Calculated properties

reaction CH3C(C)CC(CH3)CHO* + O* → CH3C(C)CC(CH3)CO* + OH* on the Ru(10-11) surface | optB88-vdW//rev-vdW-DF2 (remark: the same calculation in rev-vdW-DF2 missed its lab check; a lower path, on which other bonds change too, may exist) | activation barrier from the separately adsorbed reactants 1.50 eV
reaction TiHI3* + H* → TiI3* + H2* on Al-terminated γ-TiAl(110) | rev-vdW-DF2 (remark: this method missed its lab check; the saddle is only one stage's, and another may be higher; a lower path, on which other bonds change too, may exist; DFT didn't follow the whole path) | activation barrier from the separately adsorbed reactants 1.38 eV
reaction Rh(CH3)(CO)2* + H* → Rh(CO)2* + CH4* on the Rh(111) surface | r2SCAN+rVV10//rev-vdW-DF2 (remark: the same calculation in rev-vdW-DF2 missed its lab check; the slab's lower magnetic state isn't used) | activation barrier from the separately adsorbed reactants 1.19 eV
the reaction IrCl(CO)3* + Zn* → Ir(CO)3* + ZnCl* on Ir(111) | rev-vdW-DF2 (remark: this method missed its lab check; a lower minimum lies just before the saddle; the top lies below the separated reactants or products) | activation barrier from the separately adsorbed reactants -0.15 eV
the reaction cyclo[C(CHCH)CHCHCHCHCH]* + O* → cyclo[C(CCH)CHCHCHCHCH]* + OH* on Mo(110) | r2SCAN+rVV10//rev-vdW-DF2 (remark: the same calculation in rev-vdW-DF2 missed its lab check) | activation barrier from the separately adsorbed reactants 2.00 eV
reaction CH3NC(CH3)NCH2* + O* → CH3NC(CH3)NCH* + OH* on the Ni(111) surface | optB88-vdW//rev-vdW-DF2 (remark: the same calculation in rev-vdW-DF2 missed its lab check) | activation barrier from the separately adsorbed reactants 1.32 eV
surface step TaCl5* + Al* ⟶ TaCl4* + AlCl* on Al3Ta(110) terminated by Al | r2SCAN+rVV10//rev-vdW-DF2 (remark: the same calculation in rev-vdW-DF2 missed its lab check; a lower path, on which other bonds change too, may exist) | activation barrier from the separately adsorbed reactants 1.14 eV
reaction TiCpCl3* + SiCl3* → TiCpCl2* + SiCl4* on Si-terminated TiSi(210) (axes b < c < a) | RPBE//rev-vdW-DF2 | activation barrier from the separately adsorbed reactants 1.04 eV
conversion of SiH4* + Cl* into SiH3* + HCl* on the Si-terminated IrSi(011) slab (bulk cell with b < a < c) | rev-vdW-DF2 (remark: this method missed its lab check) | activation barrier from the separately adsorbed reactants 1.27 eV
step WCl6* + Si* → WCl5* + SiCl* on the Si-terminated (112) facet of the tetragonal phase of WSi2 | RPBE//rev-vdW-DF2 | activation barrier from the separately adsorbed reactants 0.72 eV
*Al(CH3)3Cl + *NiCl → *Al(CH3)2Cl + *Ni(CH3)Cl on the mixed Al/Ni-terminated NiAl(110) surface | RPBE//rev-vdW-DF2 (remark: the path may rise further; only an estimate, as no saddle converged) | activation barrier from the separately adsorbed reactants 0.52 eV
the reaction MoF5* + H* → MoF4* + HF* on Si-terminated Mo3Si(110) | rev-vdW-DF2 (remark: this method missed its lab check; a lower path, on which other bonds change too, may exist) | activation barrier from the separately adsorbed reactants 1.22 eV
surface reaction RhF6* + H* ⟶ RhF5* + HF* on the Al/Rh-terminated RhAl(110) slab | r2SCAN+rVV10//rev-vdW-DF2 (remark: the same calculation in rev-vdW-DF2 missed its lab check; the surface itself rearranges; only an estimate, as no saddle converged; the top lies below the separated reactants or products) | activation barrier from the separately adsorbed reactants -0.61 eV
reaction NH2* + O* → NH* + OH* on Si-terminated NbSi2(10-12) | r2SCAN+rVV10//rev-vdW-DF2 (remark: the same calculation in rev-vdW-DF2 missed its lab check; the surface itself rearranges; the barrier may be too low, as DFT didn't follow the whole path) | activation barrier from the separately adsorbed reactants 1.34 eV
reaction Ti(N(CH3)2)2(C2H5)Cl* + H* → Ti(N(CH3)2)2Cl* + C2H6* on Al-terminated Al3Ti(110) | rev-vdW-DF2 (remark: this method missed its lab check) | activation barrier from the separately adsorbed reactants 0.58 eV
reaction HCOOH* + Cl* → HCOO* + HCl* on the Cu(111) surface | optB88-vdW//rev-vdW-DF2 (remark: the same calculation in rev-vdW-DF2 missed its lab check; the top lies below the separated reactants or products) | activation barrier from the separately adsorbed reactants 0.63 eV
the reaction NH3* + O* → NH2* + OH* on Ru/Si-terminated CsCl-type RuSi(110) | r2SCAN+rVV10//rev-vdW-DF2 (remark: the same calculation in rev-vdW-DF2 missed its lab check) | activation barrier from the separately adsorbed reactants 0.94 eV